According to r2SCAN meta-GGA, ZrPd2Pt8 (C2/m) has a cell volume per atom of 16 Å^3/atom.
At the r2SCAN meta-GGA level, TaNi7P2 (I4/mmm) (remark: metallic, and in good metals electrons carry most of the heat) shows a bulk-to-shear modulus ratio of 3.18, a speed of longitudinal sound waves of 5.77 km s⁻¹, a speed of sound (transverse waves) of 2.72 km s⁻¹, an average acoustic velocity of 3.06 km s⁻¹, a ΘD of 399 K and a minimum lattice thermal conductivity of 1.2 W/mK.
At the r2SCAN meta-GGA level, Ta3Nb2B6 (Cmmm) shows a density of states at the Fermi level with spin-orbit coupling of 0.24 per eV per atom and a spin-orbit-corrected cohesive energy E_coh of 7.43 eV per atom.
According to r2SCAN meta-GGA, CaY2HfN4 (P2/m) has a density of states at the Fermi level of 0.008 per eV per atom.
According to r2SCAN meta-GGA, VRh6Sn (P4/mmm) has an absorption cross section per particle volume (C_abs/V) for a small sphere immersed in water, 400 to 700 nm of 7.6 μm²/μm³ and an absorption cross section per particle volume (C_abs/V) for a small sphere immersed in water, 700 to 1350 nm of 2.2 μm²/μm³.
At the r2SCAN+U+rVV10 level, Co(OH)2 (C2/m) shows an elastic stiffness C11 of 157 GPa, an elastic stiffness C12 of 71.4 GPa, an elastic stiffness C13 of 29.6 GPa, an elastic stiffness C22 of 160 GPa, an elastic stiffness C23 of 30.8 GPa and an elastic stiffness C33 of 80.0 GPa.
According to r2SCAN meta-GGA, Ti3PtAl2C (Fd-3m) (remark: metallic, and in good metals electrons carry most of the heat) has a bulk-to-shear modulus ratio of 1.72, a speed of longitudinal sound waves of 6.82 km s⁻¹, a speed of sound (transverse waves) of 3.90 km s⁻¹, an average acoustic velocity of 4.34 km s⁻¹, a ΘD of 536 K and a minimum lattice thermal conductivity of 1.4 W/mK.
According to r2SCAN meta-GGA, LaCo4Cu (P-6m2) has a formation energy from the elements of 0.1 eV per atom.
At the r2SCAN shifted to the HSE06 gap level, La2(SeO3)3 (Pnma) shows an E_onset (direct absorption, α = 1/μm) of 5.34 eV, a calculated optical absorption onset relative to Eg of 0.29 eV, an E_onset (direct absorption, α = 10/μm) of 5.70 eV, a direct absorption coefficient at 589 nm of 0.00 per μm and a limiting efficiency of a 0.5-micrometre-thick solar cell based on the direct absorption spectrum of 0.0 %.
According to HSE06 hybrid DFT, Li2Mn(CO3)(SO4) (P21/m) has a calculated energy band gap of 5.8 eV.
According to HSE06 hybrid DFT, NaGa(SeO4)2 (C2/m) has a calculated smallest direct band-gap energy Eg,dir of 4.99 eV and a calculated band gap including spin-orbit coupling of 4.77 eV.
At the r2SCAN+rVV10 level, C2H6BaN4O5 (P21/c) shows a NV (300 K) of 2.1e+21 per cm³ and an energy separation ΔE to the next valence band of 0.00 eV.